{"formula": "tetragonal Ge1 Pd2 Si1", "sg": "P4mm", "case": "Pd-site Pt (Pt_Pd) (10-fold site), site fraction 1/16", "xc": "r2SCAN+D3(BJ)", "substitution energy [eV]": -0.15}
{"formula": "rhombohedral cadmium metastannate", "case": "Sn-site Y (Y_Sn), site fraction 1/8", "xc": "r2SCAN meta-GGA", "substitution energy [eV]": -2.31}
{"formula": "T′-lanthanum cuprate", "case": "La-site Cd (Cd_La), site fraction 1/10", "xc": "r2SCAN meta-GGA", "substitution energy [eV]": 8.46}
{"formula": "monoclinic Al1 Mg6 Zn1", "sg": "C2/m", "case": "Zn-site Sn (Sn_Zn), site fraction 1/4", "xc": "DFT (PBEsol)", "remark": "doubtful", "substitution energy [eV]": -0.21}